formula  space group  case  functional  energy relative to the R3m ordering with 20% unlike pairs [meV/atom]
ordered Sc₀.₂In₀.₄Al₀.₄N  R3m  R3m order with 30% unlike pairs  PBEsol  -2.952